Task: estimate the the study of a defect (r2SCAN+rVV10, against HSE06's band edges, with one trapped carrier's self-interaction removed) result for Zn on Sc's site in Ba3ScBi3 in Cmce.
Answer: mid-gap defect formation energy in the most favourable chemical-potential limit 0.41 eV

Q: What does the study of a defect (r2SCAN, against HSE06's band edges) give for S on V's site in Bi24V2O41 in P222?
A: The mid-gap defect formation energy in the most favourable chemical-potential limit is -0.34 eV.

Task: estimate the the study of a defect (r2SCAN+rVV10, against HSE06's band edges) result for the Pd_Ag defect in Ag3Sn2Si3P6 in I-43m.
Answer: mid-gap defect formation energy in the most favourable chemical-potential limit -0.19 eV

Q: What does the study of a defect (r2SCAN, against HSE06's band edges) give for the Co_Al defect in Y4Al4O11 in P1?
A: The mid-gap defect formation energy in the most favourable chemical-potential limit is 2.45 eV.

Q: What does the study of a defect (r2SCAN, against HSE06's band edges, with one trapped carrier's self-interaction removed) give for the Be_i defect in TiSn7O16 in Immm?
A: The mid-gap defect formation energy in the most favourable chemical-potential limit is -1.23 eV and the interstitial E_f at EF = Eg/2 (elemental chemical potential) is -4.38 eV.

Task: estimate the the study of a defect (r2SCAN, against HSE06's band edges) result for the Br_i defect in γ-tellurium dioxide.
Answer: mid-gap defect formation energy in the most favourable chemical-potential limit 2.84 eV and interstitial E_f at EF = Eg/2 (elemental chemical potential) 1.76 eV

Task: estimate the the study of a defect (r2SCAN, against HSE06's band edges) result for the I_i defect in Al2SiTe in I-42d.
Answer: mid-gap defect formation energy in the most favourable chemical-potential limit 3.82 eV and interstitial E_f at EF = Eg/2 (elemental chemical potential) 2.61 eV

Q: What does the study of a defect (r2SCAN, against HSE06's band edges) give for the Li_i defect in AgHg2AlS4 in I-42m?
A: The mid-gap defect formation energy in the most favourable chemical-potential limit is 0.26 eV and the interstitial E_f at EF = Eg/2 (elemental chemical potential) is -2.00 eV.

Q: What does the study of a defect (r2SCAN, against HSE06's band edges) give for the Zn_i defect in stannite Cu2HgSnTe4?
A: The mid-gap defect formation energy in the most favourable chemical-potential limit is 1.63 eV and the interstitial E_f at EF = Eg/2 (elemental chemical potential) is 0.79 eV.

Q: What does the study of a defect (r2SCAN, against HSE06's band edges) give for a vanadium-on-gallium substitution in ZnGaAlO4 in Imma?
A: The mid-gap defect formation energy in the most favourable chemical-potential limit is 0.07 eV.

Q: What does the study of a defect (r2SCAN, against HSE06's band edges) give for the N_i defect in La4Ti3O12 in R-3?
A: The mid-gap defect formation energy in the most favourable chemical-potential limit is 5.15 eV and the interstitial E_f at EF = Eg/2 (elemental chemical potential) is 4.12 eV.

Task: estimate the the study of a defect (r2SCAN+rVV10, against HSE06's band edges) result for the H_i defect in Ag2GeSe2S in Cmc21.
Answer: mid-gap defect formation energy in the most favourable chemical-potential limit 1.18 eV